{"compound": "Al2W3N6", "space_group": "Cmcm", "method": "HSE", "calculated band gap [eV]": 1.4}
{"compound": "monoclinic MgSnO₂(OH)₂", "space_group": "C2/m", "system": "(100) face", "method": "r²SCAN+rVV10", "surface energy [J/m2]": 0.5}
{"compound": "ZnSnF6", "space_group": "Fm-3m", "method": "r²SCAN+rVV10", "shear modulus [GPa]": 35, "Young's modulus [GPa]": 94}
{"compound": "tetragonal MgZnSnO₄ (magnesium zinc tin oxide)", "space_group": "P4₁22", "method": "HSE", "net magnetic moment [μB/atom]": 0.0}
{"compound": "cubic Ac₂Pd₆Si (actinium palladium silicide)", "space_group": "Fm3̄m", "method": "r²SCAN", "volume [Å³/atom]": 20}
{"compound": "cubic DyIn₃O₆ (dysprosium indium oxide)", "space_group": "Ia3̄", "system": "(111) face", "method": "r²SCAN", "remark": "4f levels left out", "ionization energy [eV]": 6.2}
{"compound": "rhombohedral Sc₄TaC₃SBr", "space_group": "R3m", "method": "r²SCAN", "bulk modulus [GPa]": 134}
{"compound": "KBa8Cu8P8", "space_group": "P2/m", "method": "r²SCAN+rVV10", "density [g/cm³]": 5.11, "energy above competing phases [meV/atom]": 30, "cohesive energy [eV/atom]": 4.04, "states at Fermi level [per eV per atom]": 0.15}